an O vacancy with one H inside, in amorphous InSiO (cation ratio In:Si = 5:1) (mean over sites) was studied in HISS (remark: a learned potential made the glass; not checked against measurements; in r2SCAN it would probably ionise first at some sites), where its lowest saddle-point energy relative to the metal-bound H state for a single hop to a hydroxyl, q = +1 equals 1.41 eV and its lowest Em for one H jump from metal to metal, charge +1 equals 1.46 eV.

Ge on Si's site near the interface of SiO2 on Si(001) (model 3) (1.6 Å into the amorphous SiO2 from interface 2, at a site bonded to 4 O) was studied in HISS (remark: one site in one model; shallow levels aren't counted), where its most stable charge state over the full Si bandgap equals 0.00 e.

Ge-H bond oxidation by aqueous HO2⁻ (SiGe cluster model Ge(SiH3)2(OH)-H) (3 further explicit waters, etchant at 1 mol/L, one-step oxidation) was studied in ωB97M-V/C-PCM//B3LYP-D4 (remark: this method missed its lab check; probably too high, as this functional overestimates saddles with a long O-O bond; ωB97M-V's barriers for Ge and SiGe are far above those from measured etch rates), where its largest free energy barrier at 25 °C measured from the reactants or any preceding minimum equals 102.9 kJ mol⁻¹ and its decadic logarithm of the Eyring–Polanyi rate per bond in s⁻¹ at 25 °C with etchant at 1 mol dm⁻³ equals -5.2.

One impact of a neutral 4 eV Xe atom on bare Pt(111) (incident at 45° from the normal, on a line that passes 0.89 Å from Pt at the top and 1.11 Å from Pt at the top, slab at 0 K) was studied in PBEsol molecular dynamics (remark: not checked against measurements; one trajectory, not a mean), where its final count N_broken of broken slab bonds equals 0.00.

A pair of substitutional manganese (replacing copper) and interstitial oxygen atoms in Cu (Fm-3m) (108-site supercell, 3.05 Å apart, sharing 3 host neighbours, O beside 6 Cu) was studied in r²SCAN, where its minimum O-Cu distance equals 1.96 Å.

Within r2SCAN on HSE06 geometries, a Lu-for-Hf substitution (Lu_Hf) in baddeleyite-type HfO2 (charge 0, spin 1/2, about C1 symmetry, nucleus: Hf with 7 O at 2.04 to 2.22 Å, 2.21 Å from the atom with the most spin) (remark: a lower, rearranged state exists; the isotropic part lacks core polarization) is found to have an isotropic hyperfine coupling constant of ¹⁷⁷Hf of -13.6 MHz and a ¹⁷⁷Hf anisotropic hyperfine parameter b (A∥ = a + 2b) of -0.56 MHz.

An O atom (bonded to 2 In and 1 Zn; 3.02 Å from the defect) at an O vacancy holding one H (charge +1; as H on metal; the missing O was bonded to 1 In and 2 Ga; nearest metals Ga at 1.9 Å, In at 2.1 Å, Ga at 2.4 Å, Zn at 2.8 Å and In at 3.6 Å) in amorphous In-Ga-Zn-O (In:Ga:Zn = 1:2:1) was studied in HSE06 on r2SCAN geometries (remark: such values missed their lab check; a learned potential made the glass), where its nuclear quadrupole coupling constant C_Q of ¹⁷O equals 6.28 MHz.

An In atom (bonded to 6 O; 3.16 Å from the defect) at interstitial H (charge -1; as H on metal; nearest metals Zn at 1.6 Å, Zn at 1.6 Å, In at 2.9 Å, In at 2.9 Å and In at 3.2 Å) in amorphous In-Zn mixed oxide with a molar In-to-Zn ratio of 1:1 was studied in HSE06 on r2SCAN geometries (remark: such values missed their lab check, which had only other elements; a learned potential made the glass; usually not the lowest form at this charge; includes a lasting rearrangement of the glass), where its indium-115 quadrupolar coupling C_Q equals -162 MHz.